DFT results

monoclinic Sn₂Ni₃Ag₂ (space group C2/m, No. 12), ε_[010] = +1.5%, uniaxial by WC → near-Fermi-level density of states (DOS, window half-width ≈ 0.2 eV) 0.656 states/eV per atom
rhombohedral Ti₂Hf₂CN₃ (space group R3̄m, No. 166), ε_[0001] = +4.5%, uniaxial by SevenNet-l3i5 (machine-learned potential) → E(ε) − E(0) 22.08 meV per atom, axial stress under uniaxial loading (tensile positive) 14.46 GPa
rhombohedral BiCuSbCl (space group R3m, No. 160), under an applied pressure of 1 GPa by RPBE → volume per atom 33.1 Å³ per atom
GaAl2As3 (space group Imm2), +1% biaxial strain in the (001) plane by PBEsol → direction-averaged hole mass mh (harmonic mean) 0.174 m_0, E(ε) − E(0) 1.469 meV per atom, half-trace of the in-plane stress tensor (compression negative) 1.056 GPa